SiMe3(NMe2) adsorbed on Ge(111), with one H on each top Ge atom, coverage 0.80 per nm², intact by r2SCAN+rVV10 -> minimum nonbonded N(ads)···H(surf) distance 2.29 Å